Computed values

| compound | symmetry | method | remark | result |
|---|---|---|---|---|
| Li2TlCoO4 | I-42m | r²SCAN+U | - | magnitude of C_Q(O) 4.49 MHz; highest ν_NQR(O) 1.27 MHz |
| Ca3Pd6PtB2 | R-3m | r2SCAN meta-GGA | - | ρ × λ (worst axis) 48.4 ×10⁻¹⁶ Ω m² |
| TlAg2RhF6 | R-3 | r2SCAN meta-GGA | - | formation energy relative to the convex hull 30 meV/atom; cohesive energy 3.46 eV per atom; D_calc 6.77 g/cc; formation enthalpy with spin-orbit coupling -1.583 eV per atom |
| Sn2OF2 | P21/m | r²SCAN with spin–orbit coupling | - | valence-band spin splitting 0.00 meV; linear-in-k valence-band spin-splitting parameter 0.00 eV Å; spin splitting of the conduction band 0.00 meV; SOC-induced spin-splitting parameter α (conduction band) 0.00 eV Å |
| Y8P3NSe3 | R-3m | r2SCAN meta-GGA | metallic, and in good metals electrons carry most of the heat | Pugh ratio (K/G) 1.52; longitudinal sound velocity v_L 5.60 km s⁻¹; transverse speed of sound 3.31 km s⁻¹; Debye velocity 3.67 km s⁻¹; θ_D 380 K; amorphous limit of the lattice thermal conductivity 0.82 W m-1 K-1 |
| FePt8Cu2 | C2/m | r2SCAN meta-GGA | - | magnetic moment 0.00 μB per atom |
| BaCu2P4 | Fddd | r2SCAN meta-GGA | - | compression modulus 81 GPa |
| Sc2Ni6Si | C2/m | r2SCAN meta-GGA | - | ρ × λ (worst axis) 26.2 ×10⁻¹⁶ Ω m² |
| Ruddlesden–Popper K3Cd2F7 | - | r2SCAN meta-GGA | - | valence-band separation E_v1 − E_v2 0.00 eV |
| SrFe2As2 | I4/mmm | r2SCAN meta-GGA | - | avg. Bader vol. (Sr) 19.3 Å³; avg. Bader vol. (Fe) 13.2 Å³; avg. Bader vol. (As) 27.0 Å³ |
| BaTi8S16 | P-3m1 | r²SCAN+rVV10 | - | density of states at the Fermi energy 0.43 per eV per atom |
| BaCa2LaAu | P4/mmm | r2SCAN meta-GGA | - | plasma energy 2.49 eV; root-mean-square Fermi velocity 2.97 ×10⁵ m/s; ρλ 25.7 ×10⁻¹⁶ Ω m²; smallest intraband plasma frequency 2.29 eV; maximum plasma energy ħω_p 2.84 eV; resistivity scaling figure of merit ρλ for the best axis 19.9 ×10⁻¹⁶ Ω m² |